At the r2SCAN meta-GGA level, Ag4Zn2Al3 (space group C2/m) (remark: metallic, and in good metals electrons carry most of the heat) shows a Pugh ratio (K/G) of 2.90, a vl of 4.44 km/s, a S-wave velocity VS of 2.16 km/s, a mean sound speed of 2.42 km/s, a Debye temperature θD of 285 K and a minimum lattice thermal conductivity of 0.76 W/(m·K).

At the r2SCAN meta-GGA level, CaPd6Bi (space group P4/mmm) (remark: metallic, and in good metals electrons carry most of the heat) shows a Pugh ratio (K/G) of 2.87, a vl of 4.13 km/s, a S-wave velocity VS of 2.02 km/s, a mean sound speed of 2.26 km/s, a Debye temperature θD of 262 K and a minimum lattice thermal conductivity of 0.68 W/(m·K).

According to r2SCAN meta-GGA, HfTi2Pd4Sb4 (space group I-42m) has a Pugh ratio (K/G) of 2.78, a vl of 4.55 km/s, a S-wave velocity VS of 2.24 km/s, a mean sound speed of 2.52 km/s, a Debye temperature θD of 269 K and a minimum lattice thermal conductivity of 0.65 W/(m·K).

At the r2SCAN meta-GGA level, Ca2Rh3O8 (space group C2/m) shows a Pugh ratio (K/G) of 2.83, a vl of 6.19 km/s, a S-wave velocity VS of 3.04 km/s, a mean sound speed of 3.41 km/s, a Debye temperature θD of 436 K and a minimum lattice thermal conductivity of 1.3 W/(m·K).